[phonons alone in PBEsol, at 300 K] hexagonal VB₂: mean free path of electrons at 300 K = 10.1 nm
[phonons alone in r²SCAN, at 300 K] Nb2C (Pnma): mean free path of electrons at 300 K = 12.8 nm, phonon-limited resistivity at 300 K = 36.46 μΩ cm; vs expt.: Nb2C (hcp, P63/mmc): resistivity = 65 μΩ cm (298 K)
[phonons alone in r²SCAN, at 300 K] Ti2VC3 (Immm): mean free path of electrons at 300 K = 4.6 nm, phonon-limited resistivity at 300 K = 27.40 μΩ cm
[phonons alone in PBEsol, at 300 K] Cu3BS4 (I-42m): mean free path of electrons at 300 K = 7.7 nm
[phonons alone in r²SCAN, at 300 K] CaZnSi (P63/mmc): mean free path of electrons at 300 K = 17.7 nm, phonon-limited resistivity at 300 K in r2SCAN, with any correction for spin-orbit coupling = 80.39 μΩ cm
[phonons alone in PBEsol, at 300 K] Zr2Si (I4/mcm): mean free path of electrons at 300 K = 9.5 nm
[phonons alone in r²SCAN, at 300 K] ZrZn2Ga (P4/mmm): mean free path of electrons at 300 K = 13.2 nm, phonon-limited resistivity at 300 K = 13.10 μΩ cm
[phonons alone in PBEsol, at 300 K] TaSc₄N₅ (I4/m, no. 87): mean free path of electrons at 300 K = 8.7 nm
[the Boltzmann equation for a metal (on r²SCAN's electron-phonon coupling, with PBEsol's spin-orbit correction)] W₂C (Pbcn, no. 60): mean free path of electrons at 300 K = 3.2 nm, phonon-limited resistivity at 300 K = 45.86 μΩ cm, resistivity at 300 K of a square wire 8 nm wide in r2SCAN, with any correction for spin-orbit coupling = 51.1 μΩ cm, Drude lifetime of the electrons at 300 K in r2SCAN, with any correction for spin-orbit coupling = 5.7 fs, ratio of the highest to the lowest resistivity by direction in r2SCAN, with any correction for spin-orbit coupling = 1.57, phonon-limited resistivity at 300 K along the best direction in r2SCAN, with any correction for spin-orbit coupling = 39.21 μΩ cm; vs expt.: resistivity = 76 μΩ cm (orthorhombic)
[phonons alone in PBEsol, at 300 K] AgAs3 (R-3m): mean free path of electrons at 300 K = 4.2 nm
[phonons alone in r²SCAN, at 300 K] La₃S₄ (I4/mmm, no. 139): mean free path of electrons at 300 K = 8.4 nm, phonon-limited resistivity at 300 K = 38.01 μΩ cm; vs expt.: La3S4 (cubic, I-43d): resistivity = 350 μΩ cm (300 K)
[phonons alone in PBEsol, at 300 K] Y₃Se₂S₂ (C2/m, no. 12): mean free path of electrons at 300 K = 8.9 nm
[phonons alone in r²SCAN, at 300 K] Y2Ni2In (P4/mbm): mean free path of electrons at 300 K = 5.12 nm, phonon-limited resistivity at 300 K in r2SCAN, with any correction for spin-orbit coupling = 34.30 μΩ cm
[phonons alone in PBEsol, at 300 K] NaTl-type GaLi: mean free path of electrons at 300 K = 25.6 nm
[the Boltzmann equation for a metal (on r²SCAN's electron-phonon coupling, with PBEsol's spin-orbit correction)] BeCu₄Lu (R3m, no. 160): mean free path of electrons at 300 K = 9.0 nm, phonon-limited resistivity at 300 K in r2SCAN, with any correction for spin-orbit coupling = 14.48 μΩ cm, resistivity at 300 K of a square wire 8 nm wide in r2SCAN, with any correction for spin-orbit coupling = 28.4 μΩ cm, Drude lifetime of the electrons at 300 K in r2SCAN, with any correction for spin-orbit coupling = 13.1 fs, ratio of the highest to the lowest resistivity by direction in r2SCAN, with any correction for spin-orbit coupling = 1.09, phonon-limited resistivity at 300 K along the best direction in r2SCAN, with any correction for spin-orbit coupling = 13.65 μΩ cm
[the Boltzmann equation for a metal (on r²SCAN's electron-phonon coupling, with PBEsol's spin-orbit correction)] TaN (P-62m, no. 189): mean free path of electrons at 300 K = 32.1 nm, phonon-limited resistivity at 300 K = 12.14 μΩ cm, resistivity at 300 K of a square wire 8 nm wide in r2SCAN, with any correction for spin-orbit coupling = 31.3 μΩ cm, Drude lifetime of the electrons at 300 K in r2SCAN, with any correction for spin-orbit coupling = 39.4 fs, ratio of the highest to the lowest resistivity by direction in r2SCAN, with any correction for spin-orbit coupling = 1.03, phonon-limited resistivity at 300 K along the best direction in r2SCAN, with any correction for spin-orbit coupling = 12.04 μΩ cm; vs expt.: resistivity = 128 μΩ cm (ε)